Q: What does r2SCAN+rVV10 give for Cs2PbGeCl6 [#225]?
A: The CBM effective mass is 0.31 m_0.

Q: What does r2SCAN give for 2-manganese tetraphosphide [#2]?
A: The CBM effective mass is 1.20 m_0.

Task: estimate the r2SCAN result for NdPO4 [P21/c].
Answer: CBM effective mass 1.60 m_0

Q: What does r2SCAN+rVV10 give for Fr4RbBr5 [Immm]?
A: The CBM effective mass is 0.35 m_0.

Task: estimate the r2SCAN result for LiHfCoSn [#216].
Answer: CBM effective mass 1.90 m_0

Task: estimate the r2SCAN+rVV10 result for Ag6TaVSe8 [P-4m2].
Answer: CBM effective mass 4.10 m_0

Task: estimate the r2SCAN+U result for perovskite CdVO3.
Answer: CBM effective mass 1.20 m_0

Task: estimate the r2SCAN+U result for Sr3HfV2O9 [#5].
Answer: CBM effective mass 1.50 m_0

Q: What does r2SCAN+rVV10 give for C15H11FO [#2]?
A: The CBM effective mass is 8.20 m_0.

Task: estimate the r2SCAN result for Na2Sc2TiSe6 [#12].
Answer: CBM effective mass 1.40 m_0

Q: What does r2SCAN+rVV10 give for C12H8FN3 [#2]?
A: The CBM effective mass is 3.10 m_0.

Q: What does r2SCAN give for SrCa2S3 [#164]?
A: The CBM effective mass is 0.43 m_0.

Task: estimate the r2SCAN+U result for SrLaVO4 [#9].
Answer: CBM effective mass 2.40 m_0

Q: What does r2SCAN give for Ba2InOsO6 [#225]?
A: The CBM effective mass is 2.50 m_0.

Task: estimate the r2SCAN+rVV10 result for Ba2Sr2Bi2Se [#139].
Answer: CBM effective mass 0.31 m_0

Q: What does r2SCAN+rVV10 give for Rb2LiPaTe4 [#10]?
A: The CBM effective mass is 10.00 m_0.

Task: estimate the r2SCAN result for MgHgZnF6 [P-31c].
Answer: CBM effective mass 0.53 m_0

Task: estimate the r2SCAN result for Ca10O(PO4)6 [#174].
Answer: CBM effective mass 1.10 m_0

Task: estimate the r2SCAN+rVV10 result for Rb2B2S5 [Pnma].
Answer: CBM effective mass 1.90 m_0

Task: estimate the r2SCAN+rVV10 result for YH2Cl [#166].
Answer: CBM effective mass 1.00 m_0

Task: estimate the r2SCAN+U result for BiMg2FeO6 [R3].
Answer: CBM effective mass 0.54 m_0

Task: estimate the r2SCAN+U result for Ba2PrWO6 [C2/m].
Answer: CBM effective mass 0.83 m_0

Task: estimate the r2SCAN+rVV10 result for C9H13CuIN9S3 [#2].
Answer: CBM effective mass 15.00 m_0

Task: estimate the r2SCAN result for Gd3BiO7 [#2].
Answer: CBM effective mass 0.85 m_0